freestanding (010)-oriented Hf₀.₅Zr₀.₅O₂ thin film 6 cation layers thick, cut from the ferroelectric orthorhombic Pca2_1 phase, polar axis c, Hf and Zr in alternate planes, with 1 H2O taken up on each face per 27 Å² cell by r2SCAN+rVV10 (remark: not checked against measurements; the bare film is only metastable; sensitive to the arrangement of H) => Δ(E_vac − E_VBM) relative to the bare film (bulk VBM, mean of the two faces) -0.84 eV